RhCo3 (space group No. 166) / PBEsol+DMFT / maximum PM-phase persistent d-shell moment 0.796 μB / largest instantaneous d-electron local moment 1.637 μB